DFT results

Ti (P6₃/mmc, no. 194), Ir replacing Ti at the I_2 fault, (0001) plane, by PBEsol on r2SCAN geometries (remark: not checked against measurements) => segregation energy at the site closest to the fault plane (negative = bound) -0.119 eV, ΔE_seg (most favorable site near the fault, negative = segregation favored) -0.221 eV
C1 Si1 (P6₃mc, no. 186), Na interstitial at a 1SSF(4,2) on (0001), 6H stacking, Zhdanov indices ordered towards the Si face, total charge +1 e by HSE06 on r2SCAN geometries (remark: not checked against measurements) => ΔE_seg, lowest-energy site close to the fault middle, measured from the energetically favoured side of the polar fault, negative when bound 0.046 eV